AsTeSe2 (P1); HSE06 with spin-orbit coupling where it matters; electron band mass: 0.32 m₀
ordered CdSe0.2S0.8 (P21, no. 4), carriers: electrons; HSE06 with spin-orbit coupling where it matters, over all directions; electron band mass: 0.17 m₀
BaSe3 (P-421m, no. 113); r2SCAN; electron band mass: 0.57 m₀
SrZn2O3 (Cmc21, no. 36); HSE06 with spin-orbit coupling where it matters, over all directions; electron band mass: 0.34 m₀
cubic perovskite BaSiO3 (Pm-3m); r2SCAN, without spin-orbit coupling, over all directions; electron band mass: 0.26 m₀
ErSiO (R-3m, no. 166); HSE06 with spin-orbit coupling where it matters, over all directions (remark: without spin-orbit coupling); electron band mass: 0.95 m₀
ordered ZnTe0.5S0.5 (P-4m2, no. 115); r2SCAN+rVV10, without spin-orbit coupling, over all directions; electron band mass: 0.19 m₀
ordered ZnSe0.875S0.125 (F-43m, no. 216); r2SCAN; electron band mass: 0.14 m₀
YScO3 (Pnma, no. 62); r2SCAN, without spin-orbit coupling, over all directions; electron band mass: 2.89 m₀
apatite-type Sr5(AsO4)3F; r2SCAN, without spin-orbit coupling, over all directions; electron band mass: 0.47 m₀
InAlSeS2 (Cmc21); r2SCAN; electron band mass: 0.45 m₀
CaTb2S4 (I-42d); r2SCAN, without spin-orbit coupling, over all directions; electron band mass: 0.65 m₀
InSb3Se6 (P21/m); r2SCAN+rVV10; electron band mass: 0.25 m₀
ordered Ta0.5Nb0.5O2 (P21, no. 4); r2SCAN, without spin-orbit coupling, over all directions; electron band mass: 0.69 m₀
In2Se5 (C2/c, no. 15); r2SCAN, over all directions; electron band mass: 0.45 m₀
B1 YN; r2SCAN, over all directions; electron band mass: 0.23 m₀